Relaxed structures from a DFT study of Cu on Si's site at the 30° Shockley partial in Si (Fd-3m)

They can include metastable forms and reference structures, such as a clean host or a free molecule. Learned potentials proposed many of the starting structures, and made any amorphous part.

The defect in the dipole's cell (CuSi575, charge +1), relaxed in r2SCAN:
576
Lattice="20.5541 -18.8822 0.9265 19.5229 18.8822 -0.7957 0 0 15.3992" pbc="T T T"
Si 11.992 9.034 -0.33
Si 27.57 9.82 -0.259
Si 16.499 5.892 -0.158
Si 25.388 6.666 -0.168
Si 25.365 9.017 -0.183
Si 14.229 9.82 -0.215
Si 14.252 12.194 -0.204
Si 16.551 3.535 -0.088
Si 23.234 3.528 -0.066
Si 23.176 5.881 -0.124
Si 18.726 6.668 -0.127
Si 18.706 9.025 -0.147
Si 20.93 9.805 -0.139
Si 20.938 12.163 -0.113
Si 23.157 12.947 -0.137
Si 16.497 12.958 -0.13
Si 16.549 15.318 -0.059
Si 23.192 15.305 -0.071
Si 21.024 2.741 -0.046
Si 18.794 16.104 -0.03
Si 12.381 -0.41 0.14
Si 18.921 -0.396 0.082
Si 14.553 0.391 0.067
Si 21.13 0.386 0.064
Si 25.77 -2.75 0.247
Si 12.423 -2.778 0.266
Si 10.289 -6.035 0.438
Si 10.284 -3.725 0.436
Si 30.314 -3.443 0.397
Si 30.322 -5.838 0.479
Si 8.049 -6.728 0.556
Si 5.875 -2.773 0.667
Si 32.565 -2.618 0.654
Si 5.949 -0.392 0.843
Si 3.783 0.409 0.936
Si 39.533 -0.412 1.071
Si 37.335 0.395 1.112
Si 4.062 2.763 1.163
Si 6.331 3.53 1.24
Cu 32.846 -0.413 1.327
Si 6.378 5.896 1.317
Si 33.126 3.603 1.455
Si 33.134 5.943 1.492
Si 8.627 6.651 1.513
Si 28.709 6.708 1.622
Si 28.692 9.049 1.638
Si 10.876 9.852 1.566
Si 9.186 -0.623 1.715
Si 10.951 2.696 1.677
Si 30.943 2.791 1.708
Si 13.136 5.883 1.673
Si 26.512 5.89 1.745
Si 15.354 9.039 1.722
Si 24.255 9.797 1.75
Si 13.174 3.519 1.758
Si 26.563 3.534 1.802
Si 19.844 5.881 1.807
Si 15.365 6.674 1.75
Si 22.063 6.662 1.801
Si 22.039 9.016 1.783
Si 17.588 9.812 1.773
Si 24.254 12.147 1.771
Si 17.603 12.173 1.797
Si 19.833 12.953 1.818
Si 24.498 0.387 1.946
Si 17.682 2.746 1.86
Si 24.36 2.742 1.858
Si 19.901 3.526 1.868
Si 19.881 15.311 1.89
Si 22.107 16.105 1.875
Si 15.6 -0.398 2.04
Si 22.285 -0.4 1.98
Si 28.933 -0.382 1.976
Si 11.246 0.369 2.036
Si 17.807 0.393 2.003
Si 17.959 -16.121 2.102
Si 20.185 -15.321 2.081
Si 20.182 -3.534 2.111
Si 15.728 -2.753 2.127
Si 22.403 -2.754 2.114
Si 20.237 -12.963 2.156
Si 15.823 -12.159 2.21
Si 22.469 -12.179 2.168
Si 15.823 -9.809 2.234
Si 22.487 -9.819 2.196
Si 18.039 -9.026 2.194
Si 24.721 -9.041 2.24
Si 18.017 -6.672 2.18
Si 24.712 -6.678 2.217
Si 13.572 -5.906 2.245
Si 20.236 -5.89 2.168
Si 13.529 -3.552 2.193
Si 26.913 -3.529 2.209
Si 26.947 -5.893 2.291
Si 9.169 -2.883 2.328
Si 29.146 -2.713 2.282
Si 29.202 -9.846 2.394
Si 11.39 -9.068 2.355
Si 11.377 -6.728 2.373
Si 31.444 -6.641 2.441
Si 6.943 -5.958 2.498
Si 6.961 -3.618 2.542
Si 31.047 0.541 2.475
Si 33.675 -5.834 2.605
Si 33.702 -3.426 2.642
Si 7.254 0.366 2.691
Si 35.983 -2.743 2.784
Si 2.71 -0.409 2.853
Si 0.518 0.399 2.905
Si 36.142 -0.38 2.979
Si 7.478 2.707 3.149
Si 33.959 0.524 3.16
Si 34.191 2.842 3.378
Si 32.032 6.715 3.439
Si 9.748 3.435 3.532
Si 9.754 5.828 3.471
Si 11.991 9.039 3.518
Si 29.809 3.696 3.57
Si 29.796 6.01 3.555
Si 11.988 6.655 3.569
Si 14.222 9.845 3.621
Si 27.585 9.807 3.588
Si 14.234 12.227 3.627
Si 14.319 2.738 3.724
Si 27.665 2.762 3.732
Si 16.495 5.887 3.691
Si 23.187 5.88 3.723
Si 18.722 6.666 3.722
Si 25.398 6.67 3.676
Si 18.706 9.025 3.7
Si 25.371 9.021 3.664
Si 20.93 9.807 3.708
Si 20.944 12.165 3.732
Si 23.166 12.949 3.709
Si 16.484 12.973 3.714
Si 21.032 2.742 3.801
Si 16.545 3.529 3.763
Si 23.242 3.525 3.78
Si 16.528 15.335 3.786
Si 23.213 15.308 3.772
Si 18.772 16.111 3.821
Si 18.962 -0.394 3.918
Si 25.554 -0.402 3.912
Si 14.442 0.388 3.947
Si 21.169 0.388 3.899
Si 27.744 0.396 3.851
Si 21.271 -16.117 3.999
Si 23.514 -15.322 4.02
Si 19.061 -2.748 4.025
Si 12.229 -0.428 4.045
Si 16.893 -15.296 4.053
Si 23.574 -12.962 4.096
Si 16.919 -12.945 4.12
Si 19.141 -12.164 4.089
Si 19.148 -9.809 4.117
Si 21.373 -9.03 4.118
Si 21.355 -6.673 4.102
Si 16.905 -5.891 4.106
Si 23.582 -5.896 4.127
Si 16.851 -3.538 4.052
Si 23.532 -3.539 4.061
Si 12.417 -2.774 4.123
Si 25.759 -2.749 4.099
Si 25.818 -12.188 4.159
Si 25.845 -9.819 4.179
Si 14.715 -9.029 4.17
Si 14.694 -6.68 4.158
Si 28.096 -6.657 4.244
Si 12.51 -9.835 4.252
Si 28.086 -9.038 4.292
Si 10.247 -5.916 4.294
Si 30.334 -5.83 4.337
Si 10.227 -3.555 4.299
Si 30.35 -3.439 4.273
Si 8.048 -6.728 4.406
Si 5.917 -2.794 4.507
Si 32.628 -2.687 4.619
Si 6.129 -0.431 4.629
Si 3.919 0.391 4.737
Si 39.44 -0.401 4.921
Si 30.919 0.636 4.886
Si 37.226 0.41 4.979
Si 4.081 2.754 5.001
Si 32.98 -0.37 5.099
Si 6.344 3.519 5.073
Si 6.385 5.887 5.157
Si 33.123 3.658 5.315
Si 30.925 2.9 5.44
Si 33.135 5.983 5.359
Si 8.631 6.647 5.357
Si 10.875 9.846 5.417
Si 10.923 2.681 5.541
Si 13.127 5.873 5.524
Si 28.703 6.716 5.517
Si 28.691 9.054 5.509
Si 13.159 3.504 5.611
Si 26.505 5.897 5.602
Si 15.358 6.672 5.594
Si 22.065 6.662 5.645
Si 15.35 9.04 5.558
Si 22.039 9.015 5.629
Si 17.586 9.812 5.616
Si 24.255 9.795 5.598
Si 24.251 12.144 5.623
Si 17.603 12.173 5.634
Si 17.687 2.747 5.705
Si 24.352 2.743 5.716
Si 19.904 3.527 5.713
Si 26.55 3.544 5.653
Si 19.848 5.882 5.652
Si 19.835 12.954 5.659
Si 19.887 15.313 5.725
Si 22.116 16.106 5.711
Si 15.635 -0.399 5.845
Si 28.961 -0.361 5.752
Si 17.832 0.394 5.823
Si 24.464 0.39 5.833
Si 20.175 -15.321 5.936
Si 22.261 -0.401 5.853
Si 17.941 -16.115 5.968
Si 20.232 -12.962 6.008
Si 22.463 -12.176 6.021
Si 22.487 -9.815 6.047
Si 18.042 -9.02 6.048
Si 18.017 -6.668 6.035
Si 20.235 -5.888 6.021
Si 13.535 -3.555 6.041
Si 20.179 -3.533 5.963
Si 15.733 -2.753 5.969
Si 22.398 -2.754 5.967
Si 11.092 0.349 5.985
Si 15.829 -12.145 6.064
Si 15.826 -9.798 6.088
Si 24.721 -9.036 6.092
Si 24.716 -6.673 6.067
Si 13.578 -5.908 6.088
Si 26.95 -5.883 6.14
Si 26.92 -3.516 6.06
Si 29.155 -2.696 6.13
Si 29.202 -9.852 6.243
Si 11.39 -9.068 6.183
Si 11.38 -6.731 6.176
Si 31.446 -6.653 6.301
Si 9.145 -2.876 6.304
Si 6.938 -5.962 6.352
Si 6.944 -3.623 6.42
Si 33.688 -5.883 6.491
Si 33.723 -3.513 6.561
Si 2.754 -0.405 6.636
Si 7.092 0.392 6.641
Si 35.988 -2.759 6.658
Si 0.552 0.4 6.698
Si 36.158 -0.399 6.928
Si 9.143 -0.622 6.955
Si 7.447 2.722 7.017
Si 33.965 0.429 7.09
Si 34.161 2.79 7.203
Si 9.746 5.83 7.324
Si 32.026 6.735 7.304
Si 9.732 3.442 7.388
Si 29.845 3.57 7.431
Si 29.826 5.924 7.415
Si 11.984 6.65 7.42
Si 11.992 9.029 7.367
Si 27.571 9.821 7.44
Si 16.5 5.894 7.535
Si 25.387 6.669 7.53
Si 18.706 9.026 7.546
Si 25.365 9.019 7.516
Si 14.232 9.813 7.477
Si 14.258 12.18 7.487
Si 14.333 2.738 7.57
Si 27.66 2.769 7.579
Si 16.553 3.536 7.608
Si 23.232 3.529 7.632
Si 23.177 5.882 7.575
Si 18.727 6.669 7.568
Si 20.931 9.806 7.556
Si 20.937 12.163 7.579
Si 23.158 12.947 7.559
Si 16.5 12.951 7.564
Si 16.558 15.309 7.634
Si 23.192 15.305 7.623
Si 25.629 -0.396 7.748
Si 27.834 0.422 7.674
Si 21.023 2.741 7.653
Si 18.799 16.103 7.668
Si 21.282 -16.118 7.841
Si 12.382 -0.41 7.84
Si 18.922 -0.395 7.779
Si 14.554 0.391 7.766
Si 21.13 0.388 7.76
Si 16.86 -15.31 7.914
Si 23.523 -15.327 7.858
Si 23.579 -12.967 7.939
Si 19.133 -12.172 7.943
Si 16.843 -3.534 7.904
Si 23.534 -3.537 7.91
Si 19.052 -2.748 7.877
Si 25.76 -2.748 7.947
Si 16.91 -12.953 7.975
Si 25.822 -12.196 8.002
Si 19.147 -9.814 7.968
Si 25.845 -9.826 8.026
Si 14.71 -9.028 8.024
Si 21.371 -9.032 7.969
Si 14.685 -6.679 8.013
Si 21.356 -6.674 7.951
Si 16.896 -5.888 7.958
Si 23.583 -5.895 7.976
Si 12.424 -2.778 7.966
Si 12.493 -9.806 8.112
Si 28.084 -9.043 8.14
Si 28.089 -6.663 8.094
Si 10.29 -6.037 8.14
Si 10.285 -3.727 8.137
Si 30.328 -3.447 8.133
Si 30.324 -5.838 8.189
Si 8.05 -6.728 8.255
Si 5.876 -2.776 8.363
Si 32.599 -2.714 8.497
Si 5.945 -0.394 8.532
Si 3.778 0.409 8.622
Si 39.555 -0.413 8.758
Si 37.371 0.398 8.807
Si 4.059 2.761 8.86
Si 6.328 3.526 8.938
Si 32.824 -0.383 9.001
Si 6.376 5.891 9.015
Si 33.119 3.609 9.17
Si 33.135 5.948 9.202
Si 8.625 6.645 9.211
Si 28.699 6.725 9.334
Si 28.688 9.061 9.345
Si 10.875 9.837 9.265
Si 9.182 -0.624 9.411
Si 10.95 2.694 9.375
Si 30.911 2.872 9.385
Si 13.136 5.88 9.371
Si 26.505 5.899 9.449
Si 15.368 6.667 9.446
Si 15.358 9.028 9.415
Si 24.255 9.798 9.449
Si 13.174 3.517 9.457
Si 26.55 3.546 9.505
Si 19.844 5.883 9.505
Si 22.063 6.663 9.5
Si 22.038 9.017 9.481
Si 17.591 9.805 9.468
Si 24.253 12.148 9.469
Si 17.61 12.163 9.49
Si 19.838 12.949 9.515
Si 17.683 2.749 9.559
Si 24.352 2.745 9.561
Si 19.902 3.528 9.567
Si 19.889 15.306 9.585
Si 22.113 16.103 9.572
Si 15.603 -0.397 9.741
Si 22.274 -0.4 9.683
Si 28.838 -0.379 9.665
Si 11.243 0.367 9.735
Si 17.81 0.395 9.703
Si 24.478 0.391 9.653
Si 17.965 -16.118 9.804
Si 20.188 -15.32 9.781
Si 20.179 -3.535 9.81
Si 15.728 -2.751 9.828
Si 22.396 -2.754 9.813
Si 20.24 -12.963 9.855
Si 15.823 -12.156 9.917
Si 22.469 -12.18 9.868
Si 15.823 -9.807 9.937
Si 22.487 -9.82 9.896
Si 18.039 -9.026 9.896
Si 24.719 -9.043 9.94
Si 18.017 -6.672 9.88
Si 24.709 -6.68 9.916
Si 13.573 -5.904 9.947
Si 20.234 -5.89 9.868
Si 13.529 -3.55 9.894
Si 26.902 -3.53 9.911
Si 26.94 -5.894 9.991
Si 9.168 -2.883 10.027
Si 29.125 -2.709 9.989
Si 30.902 0.609 9.985
Si 29.2 -9.855 10.093
Si 11.39 -9.064 10.067
Si 11.377 -6.725 10.08
Si 31.451 -6.664 10.144
Si 6.942 -5.96 10.199
Si 6.96 -3.619 10.241
Si 33.701 -5.912 10.33
Si 33.748 -3.549 10.394
Si 7.246 0.364 10.387
Si 36.016 -2.783 10.494
Si 2.725 -0.411 10.547
Si 0.54 0.396 10.596
Si 36.296 -0.43 10.717
Si 34.133 0.366 10.843
Si 7.475 2.704 10.847
Si 34.202 2.746 11.037
Si 9.746 3.431 11.232
Si 9.752 5.823 11.17
Si 32.036 6.699 11.154
Si 11.993 9.027 11.218
Si 29.8 3.709 11.277
Si 29.792 6.018 11.264
Si 11.987 6.647 11.269
Si 14.233 9.805 11.329
Si 27.583 9.809 11.297
Si 14.258 12.171 11.339
Si 14.319 2.739 11.424
Si 27.658 2.767 11.43
Si 16.494 5.888 11.392
Si 23.185 5.882 11.426
Si 18.722 6.666 11.422
Si 25.396 6.673 11.381
Si 18.706 9.024 11.401
Si 25.369 9.024 11.367
Si 20.931 9.806 11.409
Si 20.944 12.164 11.433
Si 16.499 12.942 11.416
Si 23.167 12.948 11.41
Si 21.032 2.743 11.504
Si 16.545 3.529 11.463
Si 23.242 3.528 11.484
Si 16.554 15.298 11.49
Si 23.214 15.307 11.473
Si 18.792 16.099 11.523
Si 18.962 -0.393 11.622
Si 25.534 -0.401 11.621
Si 14.442 0.388 11.647
Si 21.17 0.39 11.607
Si 27.709 0.401 11.56
Si 21.274 -16.119 11.698
Si 23.515 -15.324 11.72
Si 19.06 -2.748 11.726
Si 12.227 -0.426 11.745
Si 16.882 -15.322 11.755
Si 16.917 -12.964 11.821
Si 23.575 -12.965 11.796
Si 19.136 -12.175 11.789
Si 19.145 -9.817 11.817
Si 21.369 -9.036 11.818
Si 21.35 -6.678 11.801
Si 16.905 -5.892 11.807
Si 23.576 -5.9 11.826
Si 16.851 -3.538 11.753
Si 23.523 -3.543 11.759
Si 12.416 -2.773 11.823
Si 25.742 -2.75 11.796
Si 25.817 -12.191 11.858
Si 25.843 -9.823 11.878
Si 14.715 -9.032 11.873
Si 14.694 -6.681 11.86
Si 28.091 -6.665 11.939
Si 12.513 -9.845 11.962
Si 28.083 -9.045 11.99
Si 10.244 -5.912 11.997
Si 30.329 -5.847 12.03
Si 10.224 -3.551 12
Si 30.342 -3.461 11.966
Si 8.046 -6.726 12.111
Si 5.917 -2.794 12.208
Si 32.631 -2.749 12.306
Si 6.129 -0.431 12.332
Si 3.919 0.389 12.441
Si 30.966 0.588 12.443
Si 39.512 -0.417 12.637
Si 33.02 -0.437 12.749
Si 37.327 0.388 12.684
Si 4.081 2.753 12.702
Si 6.344 3.517 12.773
Si 6.385 5.886 12.857
Si 33.151 3.56 13.006
Si 30.938 2.841 13.104
Si 33.148 5.914 13.055
Si 8.63 6.643 13.057
Si 10.874 9.837 13.115
Si 10.922 2.681 13.241
Si 13.127 5.872 13.226
Si 28.708 6.705 13.231
Si 28.692 9.047 13.217
Si 13.158 3.503 13.312
Si 26.506 5.895 13.305
Si 15.36 6.665 13.301
Si 22.063 6.663 13.347
Si 15.353 9.03 13.272
Si 22.037 9.016 13.332
Si 17.588 9.805 13.322
Si 24.253 9.795 13.301
Si 24.249 12.145 13.326
Si 17.608 12.165 13.345
Si 29.002 -0.365 13.408
Si 17.686 2.748 13.406
Si 24.356 2.742 13.42
Si 19.903 3.528 13.415
Si 26.557 3.542 13.358
Si 19.846 5.883 13.354
Si 19.839 12.949 13.365
Si 19.892 15.307 13.433
Si 22.119 16.105 13.416
Si 15.634 -0.399 13.546
Si 17.831 0.395 13.525
Si 20.178 -15.323 13.639
Si 22.266 -0.401 13.564
Si 24.471 0.389 13.55
Si 17.951 -16.129 13.663
Si 20.234 -12.966 13.707
Si 22.464 -12.178 13.721
Si 22.486 -9.817 13.746
Si 18.039 -9.03 13.747
Si 18.015 -6.675 13.735
Si 20.233 -5.892 13.721
Si 13.534 -3.555 13.741
Si 20.178 -3.536 13.664
Si 26.908 -3.52 13.748
Si 15.732 -2.753 13.669
Si 22.397 -2.755 13.669
Si 11.091 0.349 13.686
Si 15.826 -12.167 13.762
Si 15.823 -9.814 13.787
Si 24.72 -9.039 13.791
Si 24.713 -6.675 13.764
Si 13.577 -5.908 13.788
Si 26.947 -5.887 13.834
Si 29.142 -2.703 13.809
Si 29.201 -9.856 13.941
Si 11.389 -9.069 13.883
Si 11.379 -6.731 13.875
Si 31.443 -6.662 13.995
Si 9.143 -2.873 14.005
Si 6.935 -5.959 14.055
Si 6.942 -3.621 14.122
Si 33.694 -5.92 14.178
Si 33.728 -3.558 14.244
Si 36.002 -2.788 14.342
Si 7.09 0.393 14.345
Si 2.768 -0.407 14.354
Si 0.571 0.394 14.421
Si 36.208 -0.429 14.586
Si 9.142 -0.62 14.658
Si 7.448 2.724 14.719
Si 33.99 0.245 14.807
Si 34.145 2.667 14.922
Si 9.746 5.832 15.025
Si 32.034 6.71 14.986
Si 9.732 3.443 15.089
Si 29.886 3.503 15.131
Si 29.844 5.876 15.113
Si 11.984 6.653 15.121
Si 14.332 2.739 15.271
Si 27.68 2.755 15.276
Si 27.911 0.412 15.372
Si 21.285 -16.119 15.542
Si 25.676 -0.396 15.452
Si 16.839 -15.354 15.61
Si 23.526 -15.327 15.561
Si 23.58 -12.966 15.639
Si 19.124 -12.188 15.64
Si 16.842 -3.536 15.604
Si 23.538 -3.535 15.609
Si 19.052 -2.75 15.577
Si 16.898 -12.986 15.673
Si 25.824 -12.196 15.703
Si 19.142 -9.825 15.667
Si 25.845 -9.825 15.725
Si 14.709 -9.035 15.72
Si 21.369 -9.037 15.668
Si 14.683 -6.683 15.71
Si 21.356 -6.677 15.651
Si 16.895 -5.891 15.657
Si 23.586 -5.896 15.675
Si 12.495 -9.823 15.801
Si 28.085 -9.044 15.838
Si 28.086 -6.662 15.788
